tetragonal VRuIr2 [P4/mmm]; DFT-r2SCAN; Fermi-level DOS including spin-orbit effects 0.67 per eV per atom; cohesive energy including spin-orbit coupling 6.31 eV/atom
YCrIrO6 [P-31c], 193Ir Mössbauer spectrum; DFT-r2SCAN; δ(Ir) relative to metallic Ir 0.48 mm/s
tetragonal CoCuSb [P4/nmm]; DFT-r2SCAN; spectral position of the reflectivity minimum 570 nm; reflectance at the dip minimum 44 %
Sr2Zn7Si [P-4m2]; DFT-r2SCAN; Re(ε) at 633 nm -5.3; imaginary dielectric function ε2(633 nm) 20
rhombohedral CePuN2 [R-3m]; DFT-r2SCAN; magnetization M 0.00 μB per atom
orthorhombic Ti2PtAl3 [Cmmm]; DFT-r2SCAN; Ti spin moment magnitude (with SOC) 0.45 μ_B
cubic BaSr7Ti8O24 [Pm-3m]; DFT-r2SCAN; incompressibility 188 GPa
cubic Ti6In2O [Fm-3m]; DFT-r2SCAN; Bader partial charge averaged over Ti sites 0.78 e; Bader partial charge averaged over In sites -1.56 e; Bader partial charge averaged over O sites -1.54 e
monoclinic C12H8CuN2O4 [C2/c]; r²SCAN+rVV10; E_hull 231 meV/atom; cohesive energy per atom 5.32 eV/atom; ρ_calc 1.99 g/cm³
tetragonal LaZn2Al6 [P4/mmm]; DFT-r2SCAN; number of 5d electrons per lanthanum atom in filled states 2.6; occupied La 5d band center relative to the Fermi level -2.32 eV; number of 4f electrons per lanthanum atom in filled states 0.2; occupied La 4f band center relative to the Fermi level -1.54 eV; number of 3d electrons per zinc atom in filled states 9.9; occupied Zn 3d band center relative to the Fermi level -7.76 eV
cubic Pb7SnTe8 [Fm-3m]; r²SCAN+rVV10; Bader partial charge averaged over Pb sites 0.76 e; Bader partial charge averaged over Sn sites 0.74 e; Bader partial charge averaged over Te sites -0.76 e
tetragonal Ni4TiS4 [I-42m]; DFT-r2SCAN; number of 3d electrons per nickel atom in filled states 8.8; occupied Ni 3d band center relative to the Fermi level -1.77 eV; number of 3d electrons per titanium atom in filled states 3.1; occupied Ti 3d band center relative to the Fermi level -3.01 eV; number of 3p electrons per sulfur atom in filled states 4.6; occupied S 3p band center relative to the Fermi level -5.05 eV
Y2Au6In [C2/m]; DFT-r2SCAN; free-carrier plasma energy without interband screening 4.23 eV; smallest principal Drude plasma energy ħω_p 3.34 eV; lowest plasmon energy ħω_pl 11.23 eV; −ε1/ε2 at 633 nm 0.42; solar absorptance of an opaque sample 37 %; luminous transmittance T_lum for a 10 nm thin film 29 %
tetragonal Pd9Bi2Te [P4/mmm]; DFT-r2SCAN; imaginary part of the dielectric constant due to interband transitions at 3 eV 12; imaginary part of the dielectric constant due to interband transitions at 5 eV 7.2
orthorhombic Ba(H2S)(SH)2 [Pmc21]; DFT-HSE06; computed minimum vertical gap between the valence and conduction bands 4.86 eV; computed Eg (with SOC) 4.84 eV
C4H5CoN9 [P21/c]; r²SCAN+rVV10; magnetization M 0.00 μB per atom